Formula, Space group, Case, Functional, Result
MgZnO2, Pmc21, "Y on Zn's site, an ordered alloy", r2SCAN, QTAIM charge of the Y atom with the defect in the +1 charge state 2.15 e
YF3(010), -, "top Y atom (originally bonded to 8 F) carrying 3 Br (the surface has 3 F fewer), 1.66 nm² cell", r²SCAN+rVV10, Bader charge of the Y atom 2.34 e; total ligand charge by Bader partitioning -2.13 e; Δz of the Y atom (positive outward) 0.01 Å; shortest Y–surface bond length 2.25 Å; number of unbroken bonds between the Y atom and the surface 6